Calculated properties

## orthorhombic HfPtO₄ (Cmmm), relaxed from Cmmm
r2SCAN+D3(BJ) results
remark: doubtful
conduction-band effective mass: 0.40 m_0

## trigonal AgAuNiIn (P3m1)
PET-OMat-S (machine-learned potential) results
remark: without LO-TO splitting
ω_max(Γ): 218 cm⁻¹